Crystal & Space group & Theory & Volume [Å³ per atom] \\
\hline
LuCuO$_{2}$ & R$\bar{3}$m & optPBE-vdW & 15.0 \\